DFT results

compound	case	method	remark	Zr 3d5/2 binding energy (referenced to the vacuum level of the adsorbate-free surface, calibrated to one measured line) [eV]
hydroxylated monoclinic ZrO<sub>2</sub>(-111) surface (4.5 bridging OH/nm²)	surface Zr atom (bonded to 7 O, and to Cl of the adsorbate; 1.1 Å below the adsorbate-free surface's top heavy atom) beside reacted Si(nPr)Cl3 (split into C3H7Cl2Si (on O and Zr) and Cl (on Zr)), 0.75 nm⁻² coverage	PBEsol ΔSCF on r²SCAN+rVV10 geometries	its lab check passed, but had no case like this; its calibration, in a metal, may not carry over; other products may be lower; less sure for a transition metal in a compound	186.09